Calculated properties

V2Ni5Pt2 (P-1)
functional: r²SCAN
worst-axis resistivity scaling figure of merit ρ0 × λ: 20.6 ×10⁻¹⁶ Ω m²

monoclinic Ni3Mg9Ca (No. 12)
functional: r²SCAN
worst-axis resistivity scaling figure of merit ρ0 × λ: 18.3 ×10⁻¹⁶ Ω m²

hexagonal InPdZr (No. 194)
functional: r²SCAN
worst-axis resistivity scaling figure of merit ρ0 × λ: 29.0 ×10⁻¹⁶ Ω m²

VCrCo (P4/nmm)
functional: r²SCAN
worst-axis resistivity scaling figure of merit ρ0 × λ: 63.8 ×10⁻¹⁶ Ω m²

tetragonal AgIr2B2 (No. 139)
functional: r²SCAN
worst-axis resistivity scaling figure of merit ρ0 × λ: 117 ×10⁻¹⁶ Ω m²

Pt3Bi5Te (P2/m)
functional: r2SCAN+rVV10
worst-axis resistivity scaling figure of merit ρ0 × λ: 29.3 ×10⁻¹⁶ Ω m²

tetragonal Pt5Pd2Co (No. 139)
functional: r²SCAN
worst-axis resistivity scaling figure of merit ρ0 × λ: 14.2 ×10⁻¹⁶ Ω m²

hexagonal IrRhNi6 (No. 187)
functional: r²SCAN
worst-axis resistivity scaling figure of merit ρ0 × λ: 7.91 ×10⁻¹⁶ Ω m²
charge-current spin polarization Pj: 32 %

trigonal Al2Hf4CN (No. 164)
functional: r²SCAN
worst-axis resistivity scaling figure of merit ρ0 × λ: 17.3 ×10⁻¹⁶ Ω m²

Rh2Zn5Ga (Pbam)
functional: r²SCAN
worst-axis resistivity scaling figure of merit ρ0 × λ: 12.8 ×10⁻¹⁶ Ω m²

rhombohedral Ga2Au4CuY (No. 166)
functional: r²SCAN
worst-axis resistivity scaling figure of merit ρ0 × λ: 24.9 ×10⁻¹⁶ Ω m²

monoclinic Zn4Co2Y3 (No. 12)
functional: r²SCAN
worst-axis resistivity scaling figure of merit ρ0 × λ: 42.2 ×10⁻¹⁶ Ω m²

orthorhombic AuMg2Ac (No. 63)
functional: r²SCAN
worst-axis resistivity scaling figure of merit ρ0 × λ: 24.8 ×10⁻¹⁶ Ω m²

rhombohedral La6AsO12 (No. 148)
functional: r²SCAN
worst-axis resistivity scaling figure of merit ρ0 × λ: 96.8 ×10⁻¹⁶ Ω m²
charge-current spin polarization Pj: -100 %

hexagonal AlMgLa (No. 194)
functional: r²SCAN
worst-axis resistivity scaling figure of merit ρ0 × λ: 45.2 ×10⁻¹⁶ Ω m²

tetragonal HfCrN (No. 129)
functional: r²SCAN
worst-axis resistivity scaling figure of merit ρ0 × λ: 189 ×10⁻¹⁶ Ω m²